Simulation summary

crystal & space group & case & measured & method & result \\
\hline
SrBiSi2 (strontium bismuth silicide) & P4/mmm & at 0.5 gigapascals & - & PBE & N(E) within ~0.2 eV of E_F 0.612 states/eV per atom \\
Al2Se3 (aluminum selenide) & R3 & - & Al2Se3 (wurtzite, P63mc): band gap 3.1 eV (298 K) & PBEsol & computed band gap E_g 1.09 eV \\